With ωB97M-V//ωB97X-D3(BJ), we obtain for the gas-phase dissociative ionization e⁻ + AlMe2(NH3) → AlMe(NH3) + CH3⁺ + 2 e⁻ (remark: not checked against measurements) a thermochemical threshold energy at 0 K of 11.91 eV.
Calculations on the process TaCl(OH)(g) + e⁻ → Ta(OH)(g) + Cl⁺(g) + 2e⁻ with CCSD(T)//ωB97X-D3(BJ) (remark: not checked against measurements; a ground state's spin is unsure; spin-contaminated) yield a thermochemical threshold energy at 0 K of 17.95 eV.
With ωB97M-V//ωB97X-D3(BJ), we obtain for the gas-phase electron-impact dissociative ionization Fe(CO)3(NH3) + e⁻ → NH3⁺ + Fe(CO)3 + 2e⁻ (remark: not checked against measurements) a thermochemical threshold energy at 0 K of 11.32 eV.
With CCSD(T)//ωB97X-D3(BJ), we obtain for the gas-phase dissociative electron attachment e⁻ + InCl3(PH3) → InCl2(PH3) + Cl⁻ (remark: not checked against measurements) a thermochemical threshold energy at 0 K of 0.42 eV.
With r²SCAN-D4//ωB97X-D3(BJ), we obtain for the gas-phase dissociative ionization e⁻ + AlMe(NH2) → Al(NH2) + CH3⁺ + 2 e⁻ (remark: not checked against measurements) a thermochemical threshold energy at 0 K of 11.93 eV.
With B2GP-PLYP-D3(BJ)//ωB97X-D3(BJ), we obtain for dissociative electron ionisation of an isolated SiH(NH2)2 molecule into SiH(NH2)⁺, neutral NH2 and 2 outgoing electrons (remark: not checked against measurements) a thermochemical threshold energy at 0 K of 11.14 eV.
Calculations on the gas-phase ion-pair formation e⁻ + GaMe3(NCMe) → GaMe3⁻ + MeCN⁺ + e⁻ (NCMe: acetonitrile) with B2GP-PLYP-D3(BJ)//ωB97X-D3(BJ) (remark: not checked against measurements) yield a thermochemical threshold energy at 0 K of 12.73 eV.
Calculations on the gas-phase ion-pair formation e⁻ + InH3 → InH2⁺ + H⁻ + e⁻ with B2GP-PLYP-D3(BJ)//ωB97X-D3(BJ) (remark: not checked against measurements) yield a thermochemical threshold energy at 0 K of 9.09 eV.
With CCSD(T)//ωB97X-D3(BJ), we obtain for the gas-phase dissociative electron attachment e⁻ + phenol → Ph + OH⁻ (remark: not checked against measurements) a thermochemical threshold energy at 0 K of 2.95 eV.
With B2GP-PLYP-D3(BJ)//ωB97X-D3(BJ), we obtain for the gas-phase dissociative ionization e⁻ + MoCp(NO) → MoCp + NO⁺ + 2 e⁻ (remark: not checked against measurements; a ground state's spin is unsure) a thermochemical threshold energy at 0 K of 12.59 eV.
Calculations on the gas-phase electron-impact dissociative ionization FeCl2(CO)4 + e⁻ → CO⁺ + FeCl2(CO)3 + 2e⁻ with ωB97M-V//ωB97X-D3(BJ) (remark: not checked against measurements; a ground state's spin is unsure) yield a thermochemical threshold energy at 0 K of 14.69 eV.
Calculations on the gas-phase dissociative ionization e⁻ + AsOI → AsI⁺ + O + 2 e⁻ with B2GP-PLYP-D3(BJ)//ωB97X-D3(BJ) (remark: not checked against measurements) yield a thermochemical threshold energy at 0 K of 13.37 eV.
Calculations on the gas-phase dissociative ionization e⁻ + HfF4(NHMe2) → HfF4⁺ + HNMe2 + 2 e⁻ with ωB97M-V//ωB97X-D3(BJ) (remark: not checked against measurements) yield a thermochemical threshold energy at 0 K of 15.25 eV.
With CCSD(T)//ωB97X-D3(BJ), we obtain for the reaction CF3O(g) + e⁻ → COF2⁻(g) + F(g) (parent molecule: trifluoromethoxy radical) (remark: not checked against measurements) a thermochemical threshold energy at 0 K of 1.02 eV.
With PBE0-D3(BJ)//ωB97X-D3(BJ), we obtain for the MoO + Cl⁻ channel of DEA to gaseous MoOCl (remark: not checked against measurements) a thermochemical threshold energy at 0 K of 1.14 eV.
Calculations on the dissociative (e,2e) reaction of gas-phase CuS leading to S⁺ and atomic Cu with ωB97M-V//ωB97X-D3(BJ) (remark: not checked against measurements) yield a thermochemical threshold energy at 0 K of 13.34 eV.
Calculations on the gas-phase dissociative electron attachment e⁻ + SbFBr2 → SbFBr + Br⁻ with CCSD(T)//ωB97X-D3(BJ) (remark: not checked against measurements) yield a thermochemical threshold energy at 0 K of -0.40 eV.
Calculations on the gas-phase dissociative ionization e⁻ + Zn(CF3)2 → Zn(CF3)⁺ + CF3 + 2 e⁻ with r²SCAN-D4//ωB97X-D3(BJ) (remark: not checked against measurements) yield a thermochemical threshold energy at 0 K of 11.06 eV.
Calculations on the gas-phase ion-pair formation e⁻ + SnMe3(NEt2) → SnMe2(NEt2)⁺ + CH3⁻ + e⁻ with ωB97M-V//ωB97X-D3(BJ) (remark: not checked against measurements) yield a thermochemical threshold energy at 0 K of 8.73 eV.
With ωB97M-V//ωB97X-D3(BJ), we obtain for the process WF3Cl(g) + e⁻ → WF2Cl(g) + F⁺(g) + 2e⁻ (remark: not checked against measurements; a ground state's spin is unsure) a thermochemical threshold energy at 0 K of 22.61 eV.
With CCSD(T)//ωB97X-D3(BJ), we obtain for the gas-phase ion-pair formation e⁻ + ZnMe(CF3) → Zn(CF3)⁻ + CH3⁺ + e⁻ (remark: not checked against measurements) a thermochemical threshold energy at 0 K of 11.26 eV.
With r²SCAN-D4//ωB97X-D3(BJ), we obtain for the gas-phase dissociative ionization e⁻ + InMe2(AsH3) → InMe2⁺ + AsH3 + 2 e⁻ (remark: not checked against measurements) a thermochemical threshold energy at 0 K of 6.10 eV.
Calculations on the electron-impact fragmentation of BBr3(CO) gas into the cation BBr2(CO)⁺ and the atomic anion Br⁻ with CCSD(T)//ωB97X-D3(BJ) (remark: not checked against measurements) yield a thermochemical threshold energy at 0 K of 7.28 eV.
Calculations on the gas-phase dissociative electron attachment e⁻ + MoO2(OMe) → MoO2⁻ + OCH3 with ωB97M-V//ωB97X-D3(BJ) (remark: not checked against measurements) yield a thermochemical threshold energy at 0 K of 2.28 eV.
Calculations on dissociative electron ionisation of an isolated SiH(OSiH3) molecule into Si(OSiH3)⁺, atomic hydrogen and 2 outgoing electrons with B2GP-PLYP-D3(BJ)//ωB97X-D3(BJ) (remark: not checked against measurements) yield a thermochemical threshold energy at 0 K of 9.23 eV.
Calculations on the gas-phase dissociative ionization e⁻ + Cu(acac)(CNMe) → Cu(CNMe)⁺ + acac + 2 e⁻ (CNMe: methyl isocyanide, acac: acetylacetonato) with ωB97M-V//ωB97X-D3(BJ) (remark: not checked against measurements) yield a thermochemical threshold energy at 0 K of 9.76 eV.
Calculations on F⁻ formation via the gas-phase ion-pair process AuF + e → F⁻ + Au⁺ + e with CCSD(T)//ωB97X-D3(BJ) (remark: not checked against measurements) yield a thermochemical threshold energy at 0 K of 8.81 eV.
Calculations on dissociative electron ionisation of an isolated WOCl4(C2H4) molecule into WCl4(C2H4)⁺, atomic oxygen and 2 outgoing electrons with r²SCAN-D4//ωB97X-D3(BJ) (remark: not checked against measurements) yield a thermochemical threshold energy at 0 K of 13.87 eV.
With r²SCAN-D4//ωB97X-D3(BJ), we obtain for e⁻ + C2F4 → [CF2]⁻ + CF2 (DEA, gas phase) (parent molecule: tetrafluoroethylene) (remark: not checked against measurements) a thermochemical threshold energy at 0 K of 2.76 eV.
Calculations on the gas-phase dissociative electron attachment e⁻ + BH2(iPr) → BH(iPr) + H⁻ with B2GP-PLYP-D3(BJ)//ωB97X-D3(BJ) (remark: not checked against measurements) yield a thermochemical threshold energy at 0 K of 3.85 eV.
With CCSD(T)//ωB97X-D3(BJ), we obtain for the gas-phase dissociative electron attachment e⁻ + InMe(NEtMe) → In(NEtMe) + CH3⁻ (remark: not checked against measurements) a thermochemical threshold energy at 0 K of 0.69 eV.
Calculations on the gas-phase dissociative ionization e⁻ + Ta(NtBu)H2 → TaH2 + NtBu⁺ (rearranged) + 2 e⁻ with PBE0-D3(BJ)//ωB97X-D3(BJ) (remark: not checked against measurements; a ground state's spin is unsure) yield a thermochemical threshold energy at 0 K of 12.16 eV.